Computed values

[PET-OMAD-S (machine-learned potential)] ZrHf2Mg2 [I4/mmm]: C44 = 58.46 GPa, VRH Poisson's ratio = 0.301, longitudinal sound velocity v_l (polycrystalline) = 3.814 km/s, transverse elastic wave velocity in the polycrystal = 2.034 km/s, Debye characteristic temperature from elastic data = 242.3 K
[PET-MAD-S 1.6 (machine-learned potential)] ZrScN [P-6m2]: C44 = 56.03 GPa, VRH Poisson's ratio = 0.228, longitudinal sound velocity v_l (polycrystalline) = 6.597 km/s, transverse elastic wave velocity in the polycrystal = 3.918 km/s, Debye characteristic temperature from elastic data = 514.7 K